Calculated properties

* diamond cubic silicon, Se–vacancy pair (SeSi–VSi), charge 0, spin 1, about C3v symmetry, nucleus: Si with 4 Si at 2.35 to 2.37 Å, 2.37 Å from the atom with the most spin, mean of 6 alike: DD-PBE0 on HSE06 geometries (remark: the ground state is unsure; the isotropic part lacks core polarization) Fermi-contact hyperfine coupling a for silicon-29 -10.5 MHz, axial component b of the ²⁹Si hyperfine tensor (A∥ = a + 2b) -2.32 MHz